Simulation summary

1. BiSbSnTe$_4$, freestanding sheet: LAK (remark: doubtful) ionization potential 5.0 eV
2. GeO$_2$Ti$_2$, freestanding sheet, in the unit cell of V$_2$GeO$_2$: optB88-vdW ionization potential 5.4 eV